YScAlN3 (space group Imm2)
functional: PBEsol
theoretical band gap: 0.48 eV

RbCsO (space group F-43m, #216), biaxially strained by -1.5% in the (001) plane
functional: PBEsol
density: 4.879 g/cm³
mean distance to the nearest neighbour: 2.959 Å
shortest distance from O to its first shell of neighbours: 2.959 Å
longest distance from O to its first shell of neighbours: 2.959 Å
strain normal to the (001) plane: 0.370 %

SrNi2As2 (space group P4/nmm), on the lattice of SrPt2As2
functional: PBE
density of states within about 0.2 eV of the Fermi level: 0.734 states/eV per atom

ZnTe (space group P6$_3$mc, #186)
functional: HSE06@PBE
theoretical band gap: 2.22 eV
measured: ZnTe (zinc blende, F-43m): band gap = 2.25 eV

cubic Ca$_3$NAs, at the lattice parameters of Ca$_3$NP
functional: PBE
remark: without LO-TO splitting
highest zone-center phonon: 368 cm-1

Ge$_3$Si$_3$N$_8$ (space group R3, #146)
functional: MACE-MPA-0 (machine-learned potential)
remark: without LO-TO splitting
highest zone-center phonon: 877 cm-1

tetragonal BiOI (space group P4/nmm), +0.8% biaxial strain in the (001) plane
functional: PBE+D3(BJ)
remark: without LO-TO splitting
highest zone-center phonon: 421 cm-1

ZrRuN2 (space group R-3m)
functional: r2SCAN
volume: 10.6 Å³/atom

MoSrN$_2$ (space group P4/nmm, #129), at 20 GPa
functional: LDA
density of states within about 0.2 eV of the Fermi level: 0.765 states/eV per atom
spin polarisation near the Fermi level: 6.14 %
largest spin moment on one atom: 0.308 μB

Al$_2$MgS$_4$, nanosheet
functional: SevenNet-l3i5 (machine-learned potential)
mean in-plane Young's modulus of the sheet: 97.92 N/m

KBr, nanosheet
functional: PET-MAD-S 1.6 (machine-learned potential)
lowest optical phonon at the zone centre (negative if imaginary): 34.02 cm⁻¹

Al$_2$Zr$_4$CN (space group P-3m1, #164), biaxially strained by +1.2% in the (0001) plane
functional: PBEsol
strain normal to the (0001) plane: -0.864 %